Bi₃Se₄ (space group R-3m), substitutional Ga on the Bi site (Ga_Bi) (site 2 of 2), substituted fraction x = 1/12
functional: SevenNet-0 (machine-learned potential)
remark: doubtful: it includes the strain energy of another functional's geometry
energy of substitution: -0.15 eV

trirutile-type nickel tantalate, substitutional Ge on the Ni site (Ge_Ni), substituted fraction x = 1/4
functional: BEEF-vdW
remark: doubtful: it includes the strain energy of another functional's geometry
energy of substitution: 0.05 eV

Ga₃Al₄P₇ (space group Imm2), substitutional Zn on the Al site (Zn_Al) (site 1 of 2), substituted fraction x = 1/8
functional: DFT (PBEsol)
energy of substitution: 1.45 eV

K₂Mo₃As₃ (space group P-6m2), substitutional P on the As site (P_As) (site 1 of 2), substituted fraction x = 1/12
functional: DFT (PBEsol)
energy of substitution: -0.20 eV

Nb2CuAl3 (space group R-3m), Si substituting for Al, 1 in 12
functional: DFT (PBEsol)
remark: doubtful
energy of substitution: -0.19 eV

GaAl₂PSb₂ (space group Cm), substitutional Te on the P site (Te_P), substituted fraction x = 1/6
functional: DFT (LDA)
remark: doubtful: it includes the strain energy of another functional's geometry
energy of substitution: 0.99 eV

V₂MoAl (space group P4₂/mmc), substitutional Cr on the Mo site (Cr_Mo), substituted fraction x = 1/8
functional: DFT (r2SCAN)
energy of substitution: 0.51 eV

NiAl₈ (space group I4/mmm), substitutional Ga on the Al site (Ga_Al) (next to 11 Al and 1 Ni), substituted fraction x = 1/24
functional: revTPSS
remark: doubtful: it includes the strain energy of another functional's geometry
energy of substitution: 0.04 eV

V₄O₃F₅ (space group Imm2), substitutional Zr on the vanadium site (Zr_V) (next to 3 F and 3 O), substituted fraction x = 1/12
functional: DFT (PBEsol)
energy of substitution: -1.82 eV

IrO2 (space group P42/mnm), Pd substituting for Ir, 1 in 8
functional: rMS-RPBEl
remark: doubtful: it includes the strain energy of another functional's geometry
energy of substitution: 0.76 eV

stannite Cu2CdSiTe4, B dopant on a Cu site, 1 of 8 replaced
functional: DFT (r2SCAN)
energy of substitution: 4.06 eV

Ba2SrRuO6 (space group R-3), F substituting for O, 1 in 18
functional: hybrid DFT (HSE06)
remark: not the ground state; doubtful: the cell isn't fully relaxed
energy of substitution: -3.28 eV